| crystal | space group | case | functional | result |
|---|---|---|---|---|
| AuAs3 | I-42d | (102) surface plane | r²SCAN+rVV10 | electron work function 5.10 eV |
| PBrCl4 | P4/nmm | (100) surface | r²SCAN+rVV10 | E_vac − E_VBM 5.75 eV |